DFT results

| compound | space group | system | theory | remark | result |
|---|---|---|---|---|---|
| SiH$_2$Cl$_2$ on Si-terminated CoSi$_2$(111) with 1.3 iPr-amd nm⁻² preadsorbed | - | 1.49 nm² cell, iPr-amd: N,N'-diisopropylacetamidinate | r2SCAN+rVV10//rev-vdW-DF2 | the same calculation in rev-vdW-DF2 missed its lab check on clean surfaces; the clean surface's cell may differ in width | change in adsorption energy from the clean surface (positive if weaker) -0.01 eV |
| a-SiO$_2$ with F coverage of 4.1 nm⁻² | - | C atom (bonded to 2 H, C and Si) of intact adsorbed (3-aminopropyl)triethoxysilane, surface concentration Γ = 0.69 nm⁻² | PBEsol ΔSCF on r2SCAN+rVV10 geometries | not checked against measurements; one small patch, and a learned potential made the glass; the surface is metastable, as it has a lower form | core-level C 1s binding-energy shift (relative to C bonded to 2 H, C and Si in gaseous APTES) 0.33 eV |
| m-hafnium dioxide | - | $\mathrm{Ba_{Hf}}$–$\mathrm{Cu_{i}}$, charge +1, spin 1, about C1 symmetry, nucleus: O with 1 Cu at 1.93 Å and 3 Hf at 2.11 to 2.22 Å, 1.93 Å from the atom with the most spin | r2SCAN on HSE06 geometries | in a test radical the isotropic part was over 25% off the all-electron value | isotropic ¹⁷O hyperfine coupling a -21.6 MHz; axial ¹⁷O hyperfine coupling b (A∥ = a + 2b) -9.31 MHz |
| excess Ni atom in non-crystalline Y$_2$Si$_2$O$_7$ | - | cell average, taking the minimum-energy configuration from each cell | r2SCAN meta-GGA | not checked against measurements; a learned potential made the glass | transition level above valence band (+3/+2) 0.24 eV; transition level above valence band (+2/+1) 2.36 eV; transition level above valence band (+1/0) 3.00 eV; transition level above valence band (0/-1) 3.47 eV |
| TiN(001)/P4mm-PbZr$_{0.5}$Ti$_{0.5}$O$_3$(001)/TiN(001) capacitor under short-circuit boundary conditions | - | 16 cation planes thick, ending in (Zr,Ti)O2 below and PbO above, ordered alloy, rock-salt TiN strained to fit the film, abrupt single-domain model, polarized toward the top interface, planes counted from the interface that the polarization points away from | r2SCAN+rVV10 | not checked against measurements; the electrode is strained by up to 5.5% | density of states at the Fermi level in cation plane 13 0.0028 per eV per cation; density of states at the Fermi level in cation plane 14 0.036 per eV per cation; density of states at the Fermi level in cation plane 15 0.049 per eV per cation; density of states at the Fermi level in cation plane 16 0.70 per eV per cation |
| Ga-site-doped GaP (F-43m) with 3.9×10²⁰ Cd atoms per cm³ (1.56% of that sublattice) | - | neutral dopants on a regular lattice, r2SCAN cell of the dopant-free crystal, SOC off | TASK on r2SCAN geometries | the same calculation in HSE06 missed its lab check | optical effective mass (undoped host with as many holes in rigid bands) 0.423 m_e; unscreened plasma energy (undoped host with as many holes in rigid bands) 1.12 eV |
| gaseous LaH(iPr)2 | - | name: hydridodiisopropyllanthanum | ωB97M-V without VV10//ωB97X-D3(BJ) | not checked against measurements | mean static electronic polarizability 20.3 Å³ |
| bare Mo(110) slab | - | one impact of a neutral 50 eV Ar atom, impact at 55° to the surface normal on a slab at 0 K, incoming line at perpendicular distances of 1.26 and 1.00 Å from two uppermost Mo atoms, depth positive below the highest host atom and negative above | r2SCAN molecular dynamics | one trajectory, not a mean | kinetic energy of the projectile (at 0.8 fs) 50.03 eV; kinetic energy of the projectile (at 5 fs) 50.02 eV; kinetic energy of the projectile (at 9.2 fs) 49.98 eV; kinetic energy of the projectile (at 13.4 fs) 49.87 eV; kinetic energy of the projectile (at 17.6 fs) 49.55 eV; kinetic energy of the projectile (at 21.8 fs) 48.94 eV |
| monoclinic zirconium oxide | P2$_1$/c | $\mathrm{Ta_{Zr}}$–$\mathrm{Y_{Zr}}$, charge -1, spin 1/2, about C1 symmetry, nucleus: Zr with 7 O at 2.01 to 2.31 Å, 3.93 Å from the atom with the most spin | DD-PBE0 on HSE06 geometries | hardly checked against measurements for such a metal; the isotropic part is numerically unsure by about 3 MHz; the isotropic part lacks core polarization | isotropic ⁹¹Zr hyperfine coupling a 4.12 MHz |
| α-gallia | - | $\mathrm{Si_{i}}$, direction-averaged, defect charge +4, carrier-phonon scattering not included | r2SCAN + T-matrix and Boltzmann transport | this method missed its lab check on dopants that give free carriers; the defect's scattering is probably a little low | lattice thermal conductivity at 300 K (1e17 defects/cm³) 16.3 W/(m K); lattice thermal conductivity at 300 K (1e18 defects/cm³) 16.3 W/(m K); lattice thermal conductivity at 300 K (1e19 defects/cm³) 15.5 W/(m K); lattice thermal conductivity at 300 K (1e20 defects/cm³) 11.8 W/(m K); lattice thermal conductivity at 300 K (1e21 defects/cm³) 5.95 W/(m K) |
| surface reaction Ir(cyclo[C(CH$_2$CH$_2$)CHCHCHCH])_ads → Ir_ads + cyclo[C(CH$_2$CH$_2$)CHCHCHCH]_ads on Ir(100) | - | - | harmonic transition-state theory on rev-vdW-DF2 | this method missed its lab check on barriers; the surface itself rearranges; the barrier may be far too high, as the path may not begin at the reactant's lowest pose; only an estimate, as no saddle converged | log10 of the backward rate constant in s⁻¹ (300 °C, per site at unit coverages) 6.1 |
| amorphous HfSiO4 | - | reaction Hf-O + HBr → Hf-Br + H-O of one molecule with one Hf-O bond, at one 2.11 Å bond picked as typical, with the attacked Hf bonded to 6 O, and the leaving O to 1 Si and 2 Hf at angles of 92° and 135° to the bond, in the product | r2SCAN+rVV10 | a learned potential made the glass; other bonds change too; the attacked bond doesn't fully break | distance from the attacked Hf to the leaving O 2.38 Å; distance from the attacked Hf to the molecule's Br 2.74 Å; distance from the molecule's Br to the transferred H 1.97 Å; distance from the leaving O to the transferred H 1.00 Å |
| Ti$_2$CN | I4$_1$/amd | vanadium diffusing by the vacancy mechanism, ordered alloy, substitutional on the Ti site, paired with a Ti vacancy | r2SCAN meta-GGA | - | Bader charge of V (at the transition state) 1.55 e; magnetic moment of V (at the transition state) 0 μB; relaxation volume (at the transition state) 3.0 Å³; shortest V-C distance (at the transition state) 1.98 Å; shortest V-N distance (at the transition state) 1.99 Å; shortest V-Ti distance (at the transition state) 2.50 Å |
| α-Al2O3 | R-3c | Ca on Al's site next to Zr on Al's site, charge +1, spin 1/2, about C1 symmetry, nucleus: O with 4 Al at 1.87 to 2.19 Å and 1 O at 2.12 Å, with the most spin | DD-PBE0 on HSE06 geometries | - | isotropic ¹⁷O hyperfine coupling a -66.2 MHz; axial ¹⁷O hyperfine coupling b (A∥ = a + 2b) -83.8 MHz; quadrupole coupling eQVzz/h of ¹⁷O -8.67 MHz; net spin on the atom (in its Voronoi cell) 0.506 electrons |
| α-quartz germanium oxide | P3$_1$21 | $\mathrm{Al_{Ge}}$–$\mathrm{Al_{Ge}}$, lowest-energy configuration for each charge state | r2SCAN meta-GGA | the pair may not be bound; not checked against measurements | transition level above valence band (-1/-2) 2.22 eV; pressure coefficient of the transition level's height above the valence band (-1/-2) -28 meV/GPa; pressure coefficient of the transition level's depth below the conduction band (-1/-2) 69 meV/GPa |
| elementary step AlCl3* → AlCl2* + Cl* on CoAl(110) (Al/Co termination, Co precoverage 17.6 nm⁻²) | - | 0.91 nm² cell | rev-vdW-DF2 | this method missed its lab check on clean surfaces' barriers; no saddle was found on the path; the clean surface's value is doubtful; further bonds break past the saddle | energy of the proposed path's top less that on the clean surface, both relative to the gas -0.40 eV |